First-principles data

Zn2WMo2O8 (Cmc21), temperature: 300 | Boltzmann equation in the hybrid HSE06 | directionally averaged HSE06 κL at 300 K 9.2 W/mK | κL along the lowest-κ direction at 300 K (HSE06, BTE) 6.23 W/mK | anisotropy factor κ_lat(max)/κ_lat(min) at T = 300 K from the BTE with the HSE06 hybrid functional 1.86 | phonon ⟨Γ/ω⟩ at 300 K (HSE06, BTE) 1.28 % | wave-like tunneling fraction of κL at 300 K from the Boltzmann transport equation with HSE06 3.20 %
CdSb2 (Pna21) | r2SCAN+rVV10 | elastic shear modulus 16 GPa | Young's modulus 43 GPa